First-principles data

crystal	symmetry	system	functional	result
Au-Sn compound Au$_{5}$Sn	R32	ε_[0001] = -0.75%, uniaxial	GGA-PBEsol	lowest zone-center optical phonon frequency (negative if imaginary) 43.51 1/cm
SrCoO$_{6}$Br	P312	-	r²SCAN	lowest zone-center optical phonon frequency (negative if imaginary) 126.5 1/cm; average high-frequency dielectric constant 5.104; directionally averaged long-wavelength refractive index 2.259
NiGe (nickel germanide)	P2$_{1}$3	-	HSEsol	lowest zone-center optical phonon frequency (negative if imaginary) 82.23 1/cm
ordered Sc$_{0.5}$Ga$_{0.25}$Al$_{0.25}$N	P3m1	-	PET-OMAD-S (machine-learned potential)	lowest zone-center optical phonon frequency (negative if imaginary) 103.2 1/cm